CuInGa$_4$Te$_8$ (P$\bar{4}$2m) was studied in LDA (remark: doubtful: it includes the strain energy of another functional's geometry), where its formation energy per atom equals -0.2 eV per atom.
Ba2Cd2As2O (I4/mmm) was studied in HSE06, where its formation energy per atom equals -1.0 eV per atom.